First-principles data

As5 Ba1 Sc8 Se5 [#10]
functional: r²SCAN
energy of formation: -1.81 eV/atom

K2 O7 Ti3 [#11]
functional: r²SCAN
energy of formation: -3.04 eV/atom

Cs8NaLi3Ge12As4 [R3]
functional: r²SCAN
energy of formation: -0.39 eV/atom

O2 Rb2 Sr1 [#60]
functional: HSE06
energy of formation: -1.57 eV/atom

Se2 Ta5 [#139]
functional: r²SCAN+rVV10
energy of formation: -0.47 eV/atom

O4 Tl2 W1 [#5]
functional: r²SCAN
energy of formation: -1.76 eV/atom
experiment: O4 Tl2 W1 (phase not stated): formation enthalpy = -1159 kJ/mol (298 K)

B8 Cu16 Ga6 S32 Zn1 Zr1 [#81]
functional: r²SCANh
energy of formation: -0.64 eV/atom

Cs1 Se5 Ta16 Te3 [#8]
functional: r²SCAN+rVV10
energy of formation: -0.44 eV/atom